Simulation summary

Compound	Method	Remark	Forward activation barrier from the adsorbed reactant [eV]
splitting of SiHOH* into co-products OH* and SiH* on the (111) face of molybdenum	optB88-vdW//rev-vdW-DF2	the same calculation in rev-vdW-DF2 missed its lab check	0.38